Simulation summary

I4₁/a SrZnF₄(112) covered by I4/mmm MoSi₂(110), coincidence cell 3 was studied in r²SCAN+rVV10 (remark: this method failed a lab check: work of separation), where its work per unit area to separate the interface into two free surfaces equals 0.748 J/m².
Within HSE06 with r²SCAN's spin-orbit shift, a vertical Mo₀.₅W₀.₅Te₂/ZrS₂ heterostructure of monolayers (remark: unreliable, as it has next to no gap) is found to have a theoretical band gap of ZrS₂ of 1.98 eV and a theoretical band gap of Mo₀.₅W₀.₅Te₂ of 1.29 eV.
Fm3̄m Ag(111)/Fm3̄m Li₂Se(111) was studied in r²SCAN+rVV10 with HSE06 band edges (remark: this method failed a lab check: a barrier's change between two metals on one substrate), where its φBn equals 1.85 eV and its φBp equals 1.83 eV.
a Mg₀.₇Be₀.₃O/GaN stack was studied in r2SCAN (remark: a learned potential made the glass), where its insulator density equals 2.77 g/cm³ and its high-frequency dielectric constant of the insulator equals 2.80.
Within r²SCAN+rVV10 with HSE06 band edges, Fm3̄m SrF₂(111) deposited on F4̄3m GaAs(111)A, coincidence cell 3 is found to have an Ev(SrF₂) - Ev(GaAs) of -6.20 eV and an Ec(SrF₂) - Ec(GaAs) of 1.57 eV.
Pm3̄m Ca₃SnO(110) deposited on P1̄ Te₃SeO₈(001) was studied in r²SCAN+rVV10 with HSE06 band edges, where its Ev(Ca₃SnO) - Ev(Te₃SeO₈) equals 3.85 eV and its Ec(Ca₃SnO) - Ec(Te₃SeO₈) equals 0.175 eV.
Within r²SCAN+rVV10, P21/m Zn3Mo2O9(001) on F-43m GaAs(111)B is found to have a work per unit area to separate the interface into two free surfaces of 0.643 J/m², a minimum interfacial distance of 1.86 Å and a dipole potential step across the interface of -0.221 eV.
P4/nmm LaSF(001) covered by P3̄m1 La₂O₂S(011̄1) was studied in r²SCAN+rVV10, where its work per unit area to separate the interface into two free surfaces equals 1.09 J/m², its minimum interfacial distance equals 2.39 Å and its dipole potential step across the interface equals -1.64 eV.
SiO₂ covered by MgNb was studied in r2SCAN (remark: a learned potential made the glass), where its effective work function of the metal on the dielectric equals 3.49 eV, its vacuum work function of the separated metal slab equals 3.33 eV and its ideal work of separation with unrelaxed surfaces equals 1.48 J/m².
P6₃/mmc BN(0001) covered by P3̄m1 SnS₂(0001) was studied in r²SCAN+rVV10, where its work per unit area to separate the interface into two free surfaces equals 0.292 J/m², its minimum interfacial distance equals 3.39 Å and its dipole potential step across the interface equals 0.190 eV.
Within r²SCAN+rVV10, P6₃/mmc Na₃Sb(0001) covered by P3̄m1 Hf₂N₂S(0001) is found to have a work per unit area to separate the interface into two free surfaces of 0.445 J/m², a minimum interfacial distance of 2.45 Å and a dipole potential step across the interface of 1.39 eV.
Within r²SCAN+rVV10 with HSE06 band edges, Pnma LaLuO₃(111) deposited on P6₃mc AlN(101̄0) is found to have an Ev(LaLuO₃) - Ev(AlN) of -0.341 eV and an Ec(LaLuO₃) - Ec(AlN) of 0.570 eV.
the interface of InAsP (P fraction 0.375) with In₀.₈₇₅Ga₀.₁₂₅As₀.₃₁₂₅P₀.₆₈₇₅ (substrate: InP(001)) was studied in HSE06 + SOC, where its Ec(In₀.₈₇₅Ga₀.₁₂₅As₀.₃₁₂₅P₀.₆₈₇₅) - Ec(InAs₀.₆₂₅P₀.₃₇₅) equals 0.155 eV, its Ev(InAs₀.₆₂₅P₀.₃₇₅) - Ev(In₀.₈₇₅Ga₀.₁₂₅As₀.₃₁₂₅P₀.₆₈₇₅) equals 0.213 eV, its theoretical band gap of InAs₀.₆₂₅P₀.₃₇₅ equals 0.697 eV and its theoretical band gap of In₀.₈₇₅Ga₀.₁₂₅As₀.₃₁₂₅P₀.₆₈₇₅ equals 1.06 eV.
Fm3̄m Au(111) covered by I4/mcm Nb₅Ge₃(110) was studied in r²SCAN+rVV10, where its work per unit area to separate the interface into two free surfaces equals 3.21 J/m², its minimum interfacial distance equals 2.69 Å and its contact potential difference Φ(Nb₅Ge₃) − Φ(Au) equals -1.30 eV.
Pm3̄m LaAlO₃(110) covered by C2/c Ta₂O₅(100) was studied in r²SCAN+rVV10, where its work per unit area to separate the interface into two free surfaces equals 1.27 J/m², its minimum interfacial distance equals 1.92 Å and its dipole potential step across the interface equals 1.22 eV.
Within dielectric-dependent PBE0, a Nb₀.₅Si₀.₅O₁.₃₇N₀.₅₉/GaN stack (remark: a learned potential made the glass) is found to have a theoretical energy gap of the insulator of 4.21 eV.